amorphous In-Zn oxide (In:Zn = 1:5), Zn atom (bonded to 4 O at 1.93 to 2.12 Å), defect-free, quenched sample 4
functional: LAK on r2SCAN geometries
remark: such values missed their lab check; a learned potential made the glass
quadrupole coupling C_Q of ⁶⁷Zn: 21.9 MHz

amorphous Ga-Zn mixed oxide with a molar Ga-to-Zn ratio of 1:5, Zn atom (bonded to 4 O; 2.29 Å from the defect) at interstitial H (charge -1; as a hydroxyl; nearest metals Zn at 2.3 Å, Zn at 2.3 Å, Zn at 2.4 Å, Zn at 2.6 Å and Zn at 2.9 Å)
functional: DFT-r2SCAN
remark: such values missed their lab check; a learned potential made the glass; it may ionize in a larger cell; metals trap two of the electrons, and in HSE06 such forms are almost never as stable as charge +1; includes a lasting rearrangement of the glass
quadrupole coupling C_Q of ⁶⁷Zn: -16.3 MHz
field-gradient asymmetry η: 0.78